Q: What does r2SCAN meta-GGA give for BeCa$_{17}$Sr$_9$O$_{27}$ (R3m)?
A: The cell volume per atom is 15 Å3/atom.